DFT results

When Bi2GdLaPt2 (P-4m2, tetragonal) is calculated with HSE06 (remark: doubtful: it includes the strain energy of another functional's geometry), the ΔE_mix vs. F-43m GdPtBi and F-43m LaPtBi is 6.894 meV/atom.